DFT results

| Formula | Symmetry | Case | Method | Remark | Result |
|---|---|---|---|---|---|
| Sc3Zn4SnSi | P-6 | - | DFT-LDA | - | density of states within about 0.4 eV of the Fermi energy 0.422 states/eV per atom |
| Mg2MoPd9 | P4/mmm | - | HSE12 | - | density of states within about 0.4 eV of the Fermi energy 0.389 states/eV per atom |
| Mg₂LaPt | Cmcm | lithium on the magnesium site (Li_Mg), 1 in 12 | r2SCAN+SOC | - | density of states within about 0.4 eV of the Fermi energy 0.549 states/eV per atom |
| Sr₂RuRhGe₂ | P4̄m2 | neutral rhodium on the germanium site (Rh_Ge), 24-atom cell | GGA-PBEsol | - | density of states within about 0.4 eV of the Fermi energy 0.567 states/eV per atom |
| WPt2Al4 | C2/m | - | r2SCAN meta-GGA | - | density of states within about 0.4 eV of the Fermi energy 0.577 states/eV per atom |
| BaSr₂Al₂SnO₉ | P3̄m1 | - | LAK | - | density of states within about 0.4 eV of the Fermi energy 0.638 states/eV per atom |
| TiPt₂S₂Se₄ | P3̄m1 | neutral titanium on the platinum site (Ti_Pt), 36-atom cell | HSE06+D3(BJ) | doubtful: the average over energy may be far from the value at the Fermi level itself, and can even change the other way | density of states within about 0.4 eV of the Fermi energy 0.192 states/eV per atom |
| V5Se2S2 | C2/m | neutral V vacancy (next to 2 S, 2 Se and 8 V), 27-atom cell | DFT-LDA | - | density of states within about 0.4 eV of the Fermi energy 0.772 states/eV per atom |
| Sc6Te5BrS6 | C2/m | close pair | DFT-LDA | - | density of states within about 0.4 eV of the Fermi energy 0.288 states/eV per atom |
| Sc₃SiS₂ | C2/m | titanium on the scandium site (Ti_Sc) (site 1 of 2), 1 in 15 | DFT-LDA | - | density of states within about 0.4 eV of the Fermi energy 0.387 states/eV per atom |
| Mg₂VO₄ | Fd3̄m | tantalum on the magnesium site (Ta_Mg), 1 in 8 | HSE06 hybrid DFT | - | density of states within about 0.4 eV of the Fermi energy 0.081 states/eV per atom; spin polarisation of the electronic states near the Fermi level 100 %; net spin magnetisation per cell 7 μ_B; maximum spin magnetic moment on a single atom 1.567 μ_B |
| MnFe₃Co | I4mm | - | mBEEF | - | density of states within about 0.4 eV of the Fermi energy 0.607 states/eV per atom; spin polarisation of the electronic states near the Fermi level 5.35 %; maximum spin magnetic moment on a single atom 2.772 μ_B |
| NiAs-type TiSe | - | indium on the titanium site (In_Ti), 1 in 18 | r2SCAN meta-GGA | - | density of states within about 0.4 eV of the Fermi energy 0.660 states/eV per atom |
| La2Rh4GaAs3 | C222 | Pd substituting for Rh (site 2 of 3), 1 in 12 | GGA-PBEsol | - | density of states within about 0.4 eV of the Fermi energy 0.645 states/eV per atom |
| Hf3ZrC2N2 | R3m | Si substituting for C (next to 3 Hf and 3 Zr), 1 in 8 | GAM | - | density of states within about 0.4 eV of the Fermi energy 0.248 states/eV per atom |
| YPtSi | Pnma | zirconium on the yttrium site (Zr_Y), 1 in 8 | r2SCAN+SOC | - | density of states within about 0.4 eV of the Fermi energy 0.365 states/eV per atom |